DFT results

Within r2SCAN with hybrid band edges, amorphous Si0.9Nb0.1O2.05 on Si (remark: a learned potential made the glass; this method failed its lab check) is found to have a CBO (Si0.9Nb0.1O2.05 relative to Si) of 2.10 eV and a VBO (Si relative to Si0.9Nb0.1O2.05) of 5.392 eV.

the CsCl-type PrCd (100)/rock-salt CdO (100) contact was studied in r2SCAN+rVV10 with HSE06 band edges (remark: this method failed a lab check: a barrier's change between two metals on one substrate; 4f levels left out), where its n-type Schottky barrier equals -1.45 eV and its p-type Schottky barrier equals 2.33 eV.

hexagonal Zr (10-11)/perovskite LaLuO3 (100) was studied in r2SCAN+rVV10 (remark: this method failed a lab check: work of separation), where its W_sep equals 1.99 J/m².

Within r2SCAN with HSE06 band edges, the Er3Si5/Si (110) interface, with La segregated at the interface (remark: this method failed its lab check; 4f levels left out) is found to have an n-type Schottky barrier of 0.69 eV and a p-type Schottky barrier of 0.43 eV.

the InSb0.75As0.25–In0.875Al0.125As0.375Sb0.625 heterointerface on a (001) InSb0.75As0.25 substrate was studied in HSE06 with spin–orbit coupling (remark: a layer has next to no gap), where its CBO (In0.875Al0.125As0.375Sb0.625 relative to InSb0.75As0.25) equals 0.074 eV, its VBO (InSb0.75As0.25 relative to In0.875Al0.125As0.375Sb0.625) equals 0.030 eV, its calculated band gap of InSb0.75As0.25 equals -0.051 eV and its calculated band gap of In0.875Al0.125As0.375Sb0.625 equals 0.053 eV.

Cu(001) on Al-ended Nb2AlC(0001) (211 MAX structure) was studied in r2SCAN+rVV10 (remark: this method failed its lab check), where its W_sep equals 3.69 J/m², its work of adhesion (capped at twice the metal surface energy) equals 3.69 J/m² and its contact angle equals 34 °.

Pt2Ga3 on 4H-SiC(0001) was studied in r2SCAN with HSE06 band edges (remark: this method failed its lab check), where its n-type Schottky barrier equals 1.69 eV and its p-type Schottky barrier equals 1.45 eV.

Within a dielectric-dependent hybrid with spin–orbit coupling, PbSnO3/Ca0.5Pb0.5ZrO3 on YInO3(001) (remark: this method failed a lab check: barrier for electrons) is found to have a CBO (Ca0.5Pb0.5ZrO3 relative to PbSnO3) of 1.738 eV.

Within r2SCAN+rVV10, Pt3Sn (111)/rhombohedral oxyfluoride-structured YOF (0001) is found to have an interfacial spacing d of 2.59 angstrom.

CuZn (110)/sinoite-structured Si2N2O (010) was studied in r2SCAN+rVV10 with HSE06 band edges, where its n-type Schottky barrier equals 4.03 eV.

the ReO3/GaAs (001) interface was studied in r2SCAN, where its specific interfacial energy equals -0.61 J/m².

cubic SrTl (110)/tetragonal YPO4 (110) was studied in r2SCAN+rVV10 (remark: this method failed a lab check: work of separation), where its W_sep equals 0.75 J/m².